GdCuAs2 (space group P4/nmm) by r²SCAN → ΔE_f -0.9 eV per atom
Ag3B5O9 (space group P212121) by r²SCAN → ΔE_f -2.0 eV per atom
tetragonal BiZr2O2 (space group #139) by r²SCAN → ΔE_f -2.4 eV per atom
rhombohedral Ba3Lu4O9 (space group #146) by r²SCAN → ΔE_f -3.5 eV per atom